DFT results

AlGa₆NSb₆ (Imm2, #44) / LDA / density of states within about 0.4 eV of the Fermi level: 0.104 states/eV per atom
Mn₃PdPt₂ (P3m1, #156) / PBEsol (remark: not the ground state) / volume: 14 Å³ per atom
Ti8Cr (I4/mmm) / PET-OMat-S (machine-learned potential) / volume: 17 Å³ per atom
Cu₆AgNi (Pmm2, #25) / PET-OMat-S (machine-learned potential) / shear modulus (Hill average): 43.31 GPa / Young's modulus (Hill average): 117.8 GPa / highest zone-centre vibration of the computed cell: 261.5 cm⁻¹ / Poisson's ratio (Hill average): 0.360 / longitudinal speed of sound in a polycrystal: 4.655 km/s / transverse speed of sound in a polycrystal: 2.179 km/s